Simulation summary

La5Sc2Mg [I4mm]
functional: r2SCAN meta-GGA
electrons per atom (filled shells, La 5d): 2.6
band centre from the Fermi level (filled shells, La 5d): -0.99 eV
electrons per atom (filled shells, La 4f): 0.1
band centre from the Fermi level (filled shells, La 4f): -0.60 eV
electrons per atom (filled shells, Sc 3d): 1.5
band centre from the Fermi level (filled shells, Sc 3d): -0.70 eV

La-Ni-Rh-Sn compound La2Ni3RhSn4 [No. 115]
functional: r2SCAN meta-GGA
electrons per atom (filled shells, Rh 4d): 8.4
band centre from the Fermi level (filled shells, Rh 4d): -2.45 eV
electrons per atom (filled shells, Sn 5s): 1.4
band centre from the Fermi level (filled shells, Sn 5s): -7.75 eV
electrons per atom (filled shells, Sn 5p): 2.8
band centre from the Fermi level (filled shells, Sn 5p): -2.92 eV

plutonium osmium silicide (Pu2Os3Si) [No. 166]
functional: r2SCAN meta-GGA
electrons per atom (filled shells, Si 3p): 2.6
band centre from the Fermi level (filled shells, Si 3p): -4.20 eV

C6H7Cl2N [No. 2]
functional: r2SCAN+rVV10
electrons per atom (filled shells, C 2p): 2.7
band centre from the valence band top (filled shells, C 2p): -5.30 eV
electrons per atom (filled shells, H 1s): 0.6
band centre from the valence band top (filled shells, H 1s): -6.24 eV
electrons per atom (filled shells, N 2p): 3.4
band centre from the valence band top (filled shells, N 2p): -7.00 eV

Pd5PbSb [P4/mmm]
functional: r2SCAN meta-GGA
electrons per atom (filled shells, Pd 4d): 9.4
band centre from the Fermi level (filled shells, Pd 4d): -3.20 eV
electrons per atom (filled shells, Pb 6s): 1.6
band centre from the Fermi level (filled shells, Pb 6s): -9.22 eV
electrons per atom (filled shells, Pb 6p): 2.5
band centre from the Fermi level (filled shells, Pb 6p): -4.05 eV

ClNTh [No. 129]
functional: r2SCAN meta-GGA
electrons per atom (filled shells, Cl 3p): 5.4
band centre from the valence band top (filled shells, Cl 3p): -3.53 eV

potassium manganese neptunium oxide (KMnNpO6) [No. 149]
functional: r2SCAN+U
electrons per atom (filled shells, K 3p): 6.0
band centre from the valence band top (filled shells, K 3p): -11.02 eV
electrons per atom (filled shells, Mn 3d): 4.8
band centre from the valence band top (filled shells, Mn 3d): -3.79 eV
electrons per atom (filled shells, Np 6d): 1.7
band centre from the valence band top (filled shells, Np 6d): -3.72 eV

cesium sodium rhodium fluoride (Cs2NaRh3F12) [No. 166]
functional: r2SCAN meta-GGA
electrons per atom (filled shells, Cs 5p): 6.0
band centre from the valence band top (filled shells, Cs 5p): -6.84 eV
electrons per atom (filled shells, Rh 4d): 7.0
band centre from the valence band top (filled shells, Rh 4d): -2.10 eV
electrons per atom (filled shells, F 2p): 5.6
band centre from the valence band top (filled shells, F 2p): -4.36 eV

rubidium lead cobalt fluoride (Rb2PbCoF6) [No. 12]
functional: r2SCAN+U
electrons per atom (filled shells, Rb 4p): 6.0
band centre from the valence band top (filled shells, Rb 4p): -9.64 eV
electrons per atom (filled shells, Pb 6s): 1.9
band centre from the valence band top (filled shells, Pb 6s): -5.46 eV
electrons per atom (filled shells, Pb 6p): 0.7
band centre from the valence band top (filled shells, Pb 6p): -4.59 eV

Ba-Au-Zn compound Ba2Au5Zn5 [No. 38]
functional: r2SCAN meta-GGA
electrons per atom (filled shells, Ba 5p): 6.0
band centre from the Fermi level (filled shells, Ba 5p): -14.00 eV
electrons per atom (filled shells, Au 5d): 9.8
band centre from the Fermi level (filled shells, Au 5d): -4.76 eV
electrons per atom (filled shells, Zn 3d): 10
band centre from the Fermi level (filled shells, Zn 3d): -7.61 eV

rubidium cerium bromide (Rb3CeBr6) [No. 14]
functional: r2SCAN+U
electrons per atom (filled shells, Rb 4p): 6.0
band centre from the valence band top (filled shells, Rb 4p): -10.43 eV
electrons per atom (filled shells, Ce 5d): 1.6
electrons per atom (filled shells, Ce 4f): 1.2
band centre from the valence band top (filled shells, Ce 4f): -0.18 eV
electrons per atom (filled shells, Br 4p): 5.6

tetragonal Si3V5
functional: r2SCAN meta-GGA
electrons per atom (filled shells, V 3d): 4.1
band centre from the Fermi level (filled shells, V 3d): -2.12 eV
electrons per atom (filled shells, Si 3p): 3.0
band centre from the Fermi level (filled shells, Si 3p): -4.04 eV

C14H14ClN3O [No. 2]
functional: r2SCAN+rVV10
electrons per atom (filled shells, N 2p): 3.7
band centre from the valence band top (filled shells, N 2p): -5.03 eV
electrons per atom (filled shells, Cl 3p): 5.1
band centre from the valence band top (filled shells, Cl 3p): -3.67 eV

copper titanium fluoride (Cu2TiF8) [No. 12]
functional: r2SCAN+U
electrons per atom (filled shells, Cu 3d): 9.1
band centre from the valence band top (filled shells, Cu 3d): -2.98 eV
electrons per atom (filled shells, Ti 3d): 1.7
band centre from the valence band top (filled shells, Ti 3d): -4.46 eV
electrons per atom (filled shells, F 2p): 5.6
band centre from the valence band top (filled shells, F 2p): -3.23 eV

Br4HRu [No. 15]
functional: r2SCAN+rVV10
electrons per atom (filled shells, Ru 4d): 6.8
band centre from the valence band top (filled shells, Ru 4d): -2.14 eV
electrons per atom (filled shells, H 1s): 0.6
band centre from the valence band top (filled shells, H 1s): -6.27 eV
electrons per atom (filled shells, Br 4p): 5.2
band centre from the valence band top (filled shells, Br 4p): -3.05 eV

C16H12BrNO5S [No. 2]
functional: r2SCAN+rVV10
electrons per atom (filled shells, C 2p): 2.7
band centre from the valence band top (filled shells, C 2p): -5.01 eV
electrons per atom (filled shells, H 1s): 0.7
band centre from the valence band top (filled shells, H 1s): -5.60 eV
electrons per atom (filled shells, O 2p): 4.6
band centre from the valence band top (filled shells, O 2p): -3.90 eV

O6SbVY [No. 9]
functional: r2SCAN+U
electrons per atom (filled shells, Y 4d): 1.0
band centre from the valence band top (filled shells, Y 4d): -3.98 eV
electrons per atom (filled shells, V 3d): 2.9
band centre from the valence band top (filled shells, V 3d): -3.39 eV
electrons per atom (filled shells, Sb 5s): 0.7
band centre from the valence band top (filled shells, Sb 5s): -8.73 eV

Pr3Rh4Sn13-type Co4Ge13Yb3
functional: r2SCAN meta-GGA
electrons per atom (filled shells, Yb 5d): 2.2
band centre from the Fermi level (filled shells, Yb 5d): -4.91 eV
electrons per atom (filled shells, Yb 4f): 13.7
band centre from the Fermi level (filled shells, Yb 4f): -0.43 eV
electrons per atom (filled shells, Co 3d): 8.0
band centre from the Fermi level (filled shells, Co 3d): -2.05 eV

Ti4GeTe8 [R3m]
functional: r2SCAN+rVV10
electrons per atom (filled shells, Ti 3d): 2.8
band centre from the Fermi level (filled shells, Ti 3d): -1.83 eV
electrons per atom (filled shells, Ge 4s): 1.6
band centre from the Fermi level (filled shells, Ge 4s): -9.11 eV
electrons per atom (filled shells, Ge 4p): 2.4
electrons per atom (filled shells, Te 5s): 1.8

C5H6AgN3O3 [No. 1]
functional: r2SCAN+rVV10
electrons per atom (filled shells, Ag 4d): 9.9
band centre from the valence band top (filled shells, Ag 4d): -1.84 eV
electrons per atom (filled shells, C 2p): 2.8
band centre from the valence band top (filled shells, C 2p): -5.62 eV
electrons per atom (filled shells, O 2p): 4.5
band centre from the valence band top (filled shells, O 2p): -4.11 eV

TlCaInCl6 [P-31c]
functional: r2SCAN+rVV10
electrons per atom (filled shells, Tl 6s): 2.0
band centre from the valence band top (filled shells, Tl 6s): -2.59 eV
electrons per atom (filled shells, Tl 6p): 0.7
electrons per atom (filled shells, In 5s): 0.8
band centre from the valence band top (filled shells, In 5s): -6.48 eV
electrons per atom (filled shells, In 5p): 1.4

thallium copper selenide (TlCuSe2) [No. 122]
functional: r2SCAN meta-GGA
electrons per atom (filled shells, Tl 6s): 1.3
band centre from the Fermi level (filled shells, Tl 6s): -6.69 eV
electrons per atom (filled shells, Tl 6p): 1.4
electrons per atom (filled shells, Cu 3d): 9.7
band centre from the Fermi level (filled shells, Cu 3d): -2.21 eV
electrons per atom (filled shells, Se 4p): 4.6

BaU2B2O10 [C2/m]
functional: r2SCAN meta-GGA
electrons per atom (filled shells, B 2p): 1.0
band centre from the valence band top (filled shells, B 2p): -4.36 eV
electrons per atom (filled shells, O 2p): 4.6
band centre from the valence band top (filled shells, O 2p): -2.38 eV

Al3CuHf3IrRh [No. 174]
functional: r2SCAN meta-GGA
electrons per atom (filled shells, Hf 5d): 3.0
band centre from the Fermi level (filled shells, Hf 5d): -2.91 eV
electrons per atom (filled shells, Rh 4d): 8.3
band centre from the Fermi level (filled shells, Rh 4d): -3.15 eV
electrons per atom (filled shells, Ir 5d): 7.9
band centre from the Fermi level (filled shells, Ir 5d): -3.47 eV

Ag3B5O9 [No. 19]
functional: r2SCAN meta-GGA
electrons per atom (filled shells, Ag 4d): 9.9
band centre from the valence band top (filled shells, Ag 4d): -2.07 eV
electrons per atom (filled shells, B 2p): 1.1
band centre from the valence band top (filled shells, B 2p): -6.38 eV
electrons per atom (filled shells, O 2p): 4.9
band centre from the valence band top (filled shells, O 2p): -4.27 eV

TlP2IO8 [C2/m]
functional: r2SCAN meta-GGA
electrons per atom (filled shells, Tl 6s): 2.0
band centre from the valence band top (filled shells, Tl 6s): -2.00 eV
electrons per atom (filled shells, Tl 6p): 0.4
band centre from the valence band top (filled shells, Tl 6p): -3.26 eV
electrons per atom (filled shells, P 3p): 1.1
band centre from the valence band top (filled shells, P 3p): -5.42 eV

thallium barium vanadium oxide (TlBaVO4) [No. 62]
functional: r2SCAN meta-GGA
electrons per atom (filled shells, V 3d): 3.0
band centre from the valence band top (filled shells, V 3d): -2.83 eV
electrons per atom (filled shells, O 2p): 4.9
band centre from the valence band top (filled shells, O 2p): -1.80 eV

thulium titanium oxide (Tm2Ti2O7) [No. 227]
functional: r2SCAN meta-GGA
electrons per atom (filled shells, Tm 5d): 1.1
band centre from the valence band top (filled shells, Tm 5d): -3.08 eV
electrons per atom (filled shells, Ti 3d): 1.9
band centre from the valence band top (filled shells, Ti 3d): -3.31 eV
electrons per atom (filled shells, O 2p): 4.9
band centre from the valence band top (filled shells, O 2p): -2.34 eV

yttrium nickel antimonide (Y12Ni6Sb) [No. 204]
functional: r2SCAN meta-GGA
electrons per atom (filled shells, Y 4d): 2.1
band centre from the Fermi level (filled shells, Y 4d): -1.61 eV
electrons per atom (filled shells, Ni 3d): 8.9
band centre from the Fermi level (filled shells, Ni 3d): -2.04 eV
electrons per atom (filled shells, Sb 5s): 1.6
band centre from the Fermi level (filled shells, Sb 5s): -9.82 eV

SnVF2 [C2/m]
functional: r2SCAN+U+rVV10
electrons per atom (filled shells, Sn 5s): 1.7
band centre from the Fermi level (filled shells, Sn 5s): -6.63 eV
electrons per atom (filled shells, Sn 5p): 2.3
band centre from the Fermi level (filled shells, Sn 5p): -2.65 eV
electrons per atom (filled shells, V 3d): 3.4
band centre from the Fermi level (filled shells, V 3d): -1.97 eV

Y-Cu-Au-Zn compound Y4Cu2AuZn [No. 166]
functional: r2SCAN meta-GGA
electrons per atom (filled shells, Zn 3d): 9.9
band centre from the Fermi level (filled shells, Zn 3d): -7.26 eV

Co-Ir compound CoIr3 [No. 47]
functional: r2SCAN meta-GGA
electrons per atom (filled shells, Co 3d): 7.7
band centre from the Fermi level (filled shells, Co 3d): -2.57 eV
electrons per atom (filled shells, Ir 5d): 7.9
band centre from the Fermi level (filled shells, Ir 5d): -3.87 eV